According to PBE, a sheet of BiSbSeS2 has a harmonic mean of the directional hole effective masses of 1.761 m_e and a ΔE_mix vs. isostructural 2D BiSbS3 and 2D BiSbSe3 of 4.752 meV atom⁻¹. According to PBEsol, HfZr2TiS4O4 [C2] has a harmonic mean of the directional hole effective masses of 0.328 m_e. According to PW91, ZrGe2Si3N8 [Pm] has a harmonic mean of the directional hole effective masses of 1.319 m_e. According to PBEsol, GaBP2 [P3m1] (remark: doubtful: the gap is so narrow that the bands may be inverted) has a harmonic mean of the directional hole effective masses of 0.314 m_e. According to r²SCAN, a 2D sheet of WSSe [P-3m1] (4-layer slab) has a harmonic mean of the directional hole effective masses of 0.683 m_e. According to r²SCAN, ZnCd3Se2STe [Pm] (remark: doubtful) has a harmonic mean of the directional hole effective masses of 0.531 m_e. According to PBEsol, Al4Bi3LaO12 [Im-3m] has a harmonic mean of the directional hole effective masses of 1.208 m_e. At the r²SCAN level, RuMoSr2Ba2O8 [Amm2] shows a harmonic mean of the directional hole effective masses of 1.883 m_e and a BaSrRuO4–BaSrMoO4 mixing energy (I4mm endmembers as reference) of -84.54 meV atom⁻¹.